{"formula": "unsupported 6-cation-layer ZrO2 (101) slab cleaved from the tetragonal P42/nmc phase", "case": "3.6 × 3.6 × 5.2 Å cell setting, bare surfaces, 1 Zr replaced by Be in the topmost cation layer and 1 O removed from the slab per 45 Å² cell", "xc": "r2SCAN on r2SCAN+rVV10 geometries", "remark": "the same calculation in r2SCAN+rVV10 missed its lab check; the doped film is only metastable with the dopants in the middle", "segregation energy per Be atom from the film center, negative if favored [eV per Be]": -1.485}
{"formula": "clean Si(001)-2×1, calculated in a cell of four dimers", "case": "neutral Bi atom on Si's site, 1.18 nm² cell", "xc": "r2SCAN+rVV10", "remark": "includes a rearrangement of the surface", "average length of the Bi–host bonds in the third atomic layer, directly beneath a dimer row [Å]": 2.83, "mean bismuth–host bond length in the fourth atomic layer under a dimer row [Å]": 2.64}
{"formula": "indium gallium oxide (amorphous, 1 In per 1 Ga)", "case": "metal with the most spin at an O vacancy holding one H (charge 0; with one electron trapped on metals)", "xc": "HSE06 on r2SCAN geometries", "remark": "not checked against measurements; a learned potential made the glass; this method's Ga and In couplings were 30 to 70% too small in two measured radicals; the isotropic part lacks core polarization; such forms are almost never the stable ones; some sites may ionize in a larger cell; some sites have a separate and much higher structure than the next lower charge's", "isotropic ¹¹⁵In hyperfine coupling, mean over 7 sites where that is In [MHz]": 5852, "Fermi-contact term of the ¹¹⁵In hyperfine interaction (lowest value among 7 sites where that atom is In) [MHz]": 2937, "Fermi-contact term of the ¹¹⁵In hyperfine interaction (highest value among 7 sites where that atom is In) [MHz]": 8359, "1σ of the ¹¹⁵In Fermi-contact hyperfine coupling across 7 sites where that is In [MHz]": 2128, "isotropic ¹¹⁵In hyperfine coupling, mean over the 3 sites where it's bonded to 3 O [MHz]": 5199, "isotropic ¹¹⁵In hyperfine coupling, mean over the 4 sites where it's bonded to 4 O [MHz]": 6342}
{"formula": "gaseous CoCp(OH2)", "case": "name: aqua(cyclopentadienyl)cobalt", "xc": "CCSD(T)//ωB97X-D3(BJ)", "remark": "not checked against measurements; spin-contaminated", "electron affinity (adiabatic, anion rearranged) [eV]": 1.43, "vertical electron detachment energy of the rearranged anion [eV]": 1.57}
{"formula": "Ga3AlP4", "sg": "P-43m", "case": "B substituting for Ga (B_Ga), ordered structure, atoms exchanged with the bulk elements", "xc": "HSE06", "remark": "not checked against measurements", "formation energy for E_F in the middle of the band gap [eV]": 1.37, "q minimizing the formation energy E_f(q) at E_F = E_g/2 above the VBM [e]": 0.00, "defect formation energy of the 0 charge state for E_F at the valence band edge [eV]": 1.37}
{"formula": "amorphous SiO2 surface with an OH density of 4.1 nm⁻²", "case": "etch step (*O)3SiF + HF(g) + NH3(g) → (*O)2SiF2 + *OH + NH3(g) (HF breaking the Si-O back bond, with NH3 as the proton's relay), initial bond lengths at one Si site: Si–F 1.59 Å, Si–O 1.60, 1.63, 1.63 Å, cell area 1.45 nm²", "xc": "rev-vdW-DF2//r2SCAN+rVV10", "remark": "not checked against measurements; one patch of a glass that a learned potential made; one site of one small amorphous model; the reference surface relaxed to a lower form; the surface is metastable, as it has a lower form", "reaction energy from the separated reactants to the separated products [eV]": -0.90, "ΔE (separated reactants → separated products, best site) [eV]": -1.53, "E(adsorbed products) − E(separated reactants) [eV]": -1.64}
{"formula": "bare Rh(111) surface", "case": "C atom (bonded to 3 H, and to 3 Rh of the surface) of intact adsorbed CH3, 1.01 nm⁻² coverage", "xc": "r2SCAN+rVV10", "carbon–hydrogen bond length [Å]": 1.12, "minimum C–Rh bond distance to the substrate [Å]": 2.23, "distance from C to the farthest surface Rh atom bonded to it [Å]": 2.25, "vertical distance above the highest heavy atom of the adsorbate-free surface [Å]": 1.7}
{"formula": "aqueous-phase rupture of the Si–N linkage in Si(CH3)(NH2)2-NHSiH3, a cluster mimicking SiCN, by HF2⁻ in the presence of NH4⁺", "case": "3 additional explicit water molecules, 1 M preassociated etchant, associative pathway", "xc": "r2SCAN-D4/SMD//B3LYP-D4", "remark": "this method missed its lab check; probably overstates the barrier, as another protonated group would leave first; another path, with a much lower barrier, may be taken instead; ωB97M-V's Si-N barriers are far below those from measured etch rates", "Δ‡G at 25 °C (greatest increase from the reactants or any preceding local minimum) [kJ mol⁻¹]": 33.1, "log10(k_Eyring/s⁻¹) per bond at 25 °C with 1 mol/L pre-associated etchant": 7.0}
{"formula": "stibnite Sb2S3", "case": "Zn substituting for Sb (Zn_Sb), 4c site, 6 S neighbors, mean distance 2.84 Å, chemical potentials giving the lowest formation energy: Δμ(Zn) = -1.95 eV, Δμ(Sb) = -0.8 eV (elemental references)", "xc": "r2SCAN+rVV10 with HSE06 band edges", "remark": "not checked against measurements", "defect formation energy of the +1 charge state for E_F at the valence band edge [eV]": 0.49, "defect formation energy of the -1 charge state for E_F at the valence band edge [eV]": 1.65, "formation energy for E_F in the middle of the band gap [eV]": 0.74}
{"formula": "the reaction Al(N(CH3)2)3F* → Al(N(CH3)2)2F* + N(CH3)2* on Al-terminated D023-ZrAl3(110)", "xc": "harmonic transition-state theory on rev-vdW-DF2", "remark": "this method missed its lab check on barriers", "log10(k_f/s⁻¹) at 200 °C": 9.8, "log10(k_f/s⁻¹) at 300 °C": 10.4, "log10(k_f/s⁻¹) at 400 °C": 10.8, "log10 of the reverse rate constant in s⁻¹ at 300 °C, per site at unit coverages": -1.6}
{"formula": "transition state for diffusion of H into the Al-terminated γ-TiAl(110) surface", "case": "indices of the four-atom cell, the most weakly bound atom of an adsorbed layer of 10.2 H atoms/nm² (7 per cell), with the others left on the surface, between its most stable site up to 2.15 Å deep and that 2.15 to 5 Å deep", "xc": "rev-vdW-DF2", "H height above the topmost atoms of the clean surface [Å]": -4.69, "minimum H–Al interatomic distance [Å]": 1.71, "minimum H–Ti interatomic distance [Å]": 1.73, "distance between H and its nearest H neighbour in the adsorbed layer [Å]": 4.78, "Bader net atomic charge Q(H) [e]": -0.88}
{"formula": "the gas-phase protolysis MoCp2Cl2 + CH3OH → Mo(CH3O)CpCl2 + CpH", "xc": "PW6B95-D3(BJ)//ωB97X-D3(BJ)", "remark": "the same calculation in ωB97M-V missed its lab check on transition metals' reaction enthalpies", "reaction enthalpy ΔH_r (298 K) [kJ mol⁻¹]": 77.1}